Computed values

ScGaTe3 (No. 156) was studied in r²SCAN+D4, where its density equals 5.32 g cm⁻³ and its E_compound − E_competing phases equals 14 meV atom⁻¹.

Rb2HoIO6 (No. 225) was studied in DFT-PBE, where its V/N equals 14.8 Å³ per atom.

Within DFT-PBE, LaNiZn (Pnma) is found to have a V/N of 19.9 Å³ per atom.

Within DFT-r2SCAN, Yb2CCl2 (No. 164) is found to have a formation energy from the elements of -1.50 eV atom⁻¹.